Computed values

Formula  Space group  Functional  Result
monoclinic Eu-Zn-Sn compound EuZn<sub>2</sub>Sn<sub>2</sub>  P2<sub>1</sub>/m  r²SCAN  electrons per atom (filled shells, Eu 5d) 1.8; band centre from the Fermi level (filled shells, Eu 5d) -3.39 eV; electrons per atom (filled shells, Eu 4f) 6.9; band centre from the Fermi level (filled shells, Eu 4f) -0.51 eV; electrons per atom (filled shells, Zn 3d) 10; band centre from the Fermi level (filled shells, Zn 3d) -8.00 eV
orthorhombic RhPd<sub>3</sub>As<sub>2</sub> (rhodium palladium arsenide)  Ibam  r²SCAN  electrons per atom (filled shells, Rh 4d) 8.2; band centre from the Fermi level (filled shells, Rh 4d) -3.51 eV; electrons per atom (filled shells, Pd 4d) 9.2; band centre from the Fermi level (filled shells, Pd 4d) -3.42 eV; electrons per atom (filled shells, As 4s) 1.6; band centre from the Fermi level (filled shells, As 4s) -12.47 eV
austenitic Ni<sub>2</sub>FeGa  -  r²SCAN  electrons per atom (filled shells, Ga 4p) 2.9; band centre from the Fermi level (filled shells, Ga 4p) -4.19 eV
monoclinic Na<sub>4</sub>Li<sub>5</sub>(BO<sub>3</sub>)<sub>3</sub>  C2/c  r²SCAN  electrons per atom (filled shells, B 2p) 1.1; band centre from the valence band top (filled shells, B 2p) -4.08 eV; electrons per atom (filled shells, O 2p) 5.2; band centre from the valence band top (filled shells, O 2p) -2.38 eV
La2Ge2Te  R-3m  r²SCAN+rVV10  electrons per atom (filled shells, Te 5s) 1.6; band centre from the Fermi level (filled shells, Te 5s) -11.87 eV; electrons per atom (filled shells, Te 5p) 4.4; band centre from the Fermi level (filled shells, Te 5p) -3.57 eV
cubic KSrFeCmO<sub>6</sub>  F-43m  r²SCAN+U  electrons per atom (filled shells, Cm 5f) 6.7; band centre from the Fermi level (filled shells, Cm 5f) -2.15 eV; electrons per atom (filled shells, O 2p) 4.9; band centre from the Fermi level (filled shells, O 2p) -2.22 eV
tetragonal Sc-Cu-Al compound Sc<sub>4</sub>CuAl<sub>3</sub>  P4/mmm  r²SCAN  electrons per atom (filled shells, Sc 3d) 1.9; band centre from the Fermi level (filled shells, Sc 3d) -1.77 eV; electrons per atom (filled shells, Cu 3d) 9.7; band centre from the Fermi level (filled shells, Cu 3d) -3.33 eV; electrons per atom (filled shells, Al 3p) 2.5; band centre from the Fermi level (filled shells, Al 3p) -2.50 eV
tetragonal Au<sub>4</sub>GaGe (gold gallium germanide)  P4/mmm  r²SCAN  electrons per atom (filled shells, Ge 4s) 1.7; band centre from the Fermi level (filled shells, Ge 4s) -8.93 eV; electrons per atom (filled shells, Ge 4p) 3.0; band centre from the Fermi level (filled shells, Ge 4p) -4.23 eV
orthorhombic Sc<sub>2</sub>HfNi<sub>4</sub>Ge<sub>4</sub> (scandium hafnium nickel germanide)  Immm  r²SCAN  electrons per atom (filled shells, Ge 4s) 1.4; band centre from the Fermi level (filled shells, Ge 4s) -9.41 eV; electrons per atom (filled shells, Ge 4p) 3.2; band centre from the Fermi level (filled shells, Ge 4p) -3.51 eV
orthorhombic Ca<sub>5</sub>Zr<sub>3</sub>F<sub>22</sub> (calcium zirconium fluoride)  P2<sub>1</sub>2<sub>1</sub>2  r²SCAN  electrons per atom (filled shells, Zr 4d) 1.4; band centre from the valence band top (filled shells, Zr 4d) -3.26 eV; electrons per atom (filled shells, F 2p) 5.7; band centre from the valence band top (filled shells, F 2p) -1.76 eV
CaPd2In2  P21/m  r²SCAN  electrons per atom (filled shells, Pd 4d) 9.4; band centre from the Fermi level (filled shells, Pd 4d) -3.02 eV; electrons per atom (filled shells, In 5s) 1.3; band centre from the Fermi level (filled shells, In 5s) -5.69 eV; electrons per atom (filled shells, In 5p) 2.2; band centre from the Fermi level (filled shells, In 5p) -2.66 eV
monoclinic La<sub>2</sub>CuSbS<sub>6</sub>  P2<sub>1</sub>/c  r²SCAN  electrons per atom (filled shells, La 5d) 1.7; electrons per atom (filled shells, La 4f) 0.2; band centre from the Fermi level (filled shells, La 4f) -2.01 eV; electrons per atom (filled shells, Cu 3d) 9.6; band centre from the Fermi level (filled shells, Cu 3d) -2.05 eV; electrons per atom (filled shells, Sb 5s) 1.5
BaAlSi5O2N7  P1  r²SCAN  electrons per atom (filled shells, O 2p) 5.2; band centre from the valence band top (filled shells, O 2p) -4.32 eV; electrons per atom (filled shells, N 2p) 4.6; band centre from the valence band top (filled shells, N 2p) -3.38 eV
cubic La-Ni-In compound LaNi<sub>4</sub>In  F-43m  r²SCAN  electrons per atom (filled shells, In 5s) 1.2; band centre from the Fermi level (filled shells, In 5s) -6.05 eV; electrons per atom (filled shells, In 5p) 2.1; band centre from the Fermi level (filled shells, In 5p) -3.49 eV
monoclinic Sc<sub>3</sub>Rh<sub>2</sub>Ge<sub>4</sub> (scandium rhodium germanide)  C2/m  r²SCAN  electrons per atom (filled shells, Ge 4p) 3.0; band centre from the Fermi level (filled shells, Ge 4p) -3.54 eV
orthorhombic Nd-Zn compound NdZn<sub>3</sub>  Pnma  r²SCAN  electrons per atom (filled shells, Nd 5d) 3.0; band centre from the Fermi level (filled shells, Nd 5d) -1.87 eV; electrons per atom (filled shells, Zn 3d) 10; band centre from the Fermi level (filled shells, Zn 3d) -7.24 eV
SrCaPb  Pnma  r²SCAN  electrons per atom (filled shells, Pb 6s) 1.8; band centre from the valence band top (filled shells, Pb 6s) -8.00 eV; electrons per atom (filled shells, Pb 6p) 4.5; band centre from the valence band top (filled shells, Pb 6p) -1.09 eV
CsBa2BiO5  Immm  r²SCAN  electrons per atom (filled shells, Bi 6p) 1.1; band centre from the valence band top (filled shells, Bi 6p) -3.28 eV; electrons per atom (filled shells, O 2p) 5.2; band centre from the valence band top (filled shells, O 2p) -1.21 eV
monoclinic BaBON  P2<sub>1</sub>/c  r²SCAN  electrons per atom (filled shells, N 2p) 4.4; band centre from the valence band top (filled shells, N 2p) -2.41 eV
tetragonal Ni<sub>6</sub>AlAs (nickel aluminum arsenide)  P4/mmm  r²SCAN  electrons per atom (filled shells, Ni 3d) 8.9; band centre from the Fermi level (filled shells, Ni 3d) -2.03 eV; electrons per atom (filled shells, Al 3p) 2.4; band centre from the Fermi level (filled shells, Al 3p) -4.39 eV; electrons per atom (filled shells, As 4s) 1.7; band centre from the Fermi level (filled shells, As 4s) -12.61 eV
tetragonal La-Pd-Au-Sn compound LaPdAuSn<sub>2</sub>  I-4m2  r²SCAN  electrons per atom (filled shells, La 5d) 2.1; band centre from the Fermi level (filled shells, La 5d) -2.10 eV; electrons per atom (filled shells, La 4f) 0.1; band centre from the Fermi level (filled shells, La 4f) -1.63 eV; electrons per atom (filled shells, Pd 4d) 9.4; band centre from the Fermi level (filled shells, Pd 4d) -3.00 eV
C6H8N2OS  P21/c  r²SCAN+rVV10  electrons per atom (filled shells, C 2p) 2.6; band centre from the valence band top (filled shells, C 2p) -5.16 eV; electrons per atom (filled shells, H 1s) 0.6; band centre from the valence band top (filled shells, H 1s) -5.57 eV; electrons per atom (filled shells, O 2p) 4.6; band centre from the valence band top (filled shells, O 2p) -3.48 eV
tetragonal W-Fe-Pt compound WFe<sub>2</sub>Pt<sub>9</sub>  P4/mmm  r²SCAN  electrons per atom (filled shells, W 5d) 4.8; band centre from the Fermi level (filled shells, W 5d) -4.19 eV; electrons per atom (filled shells, Fe 3d) 6.4; band centre from the Fermi level (filled shells, Fe 3d) -4.18 eV; electrons per atom (filled shells, Pt 5d) 9.0; band centre from the Fermi level (filled shells, Pt 5d) -3.94 eV
SrAu9Zn3  C2/m  r²SCAN  electrons per atom (filled shells, Au 5d) 9.8; band centre from the Fermi level (filled shells, Au 5d) -4.58 eV; electrons per atom (filled shells, Zn 3d) 10; band centre from the Fermi level (filled shells, Zn 3d) -7.79 eV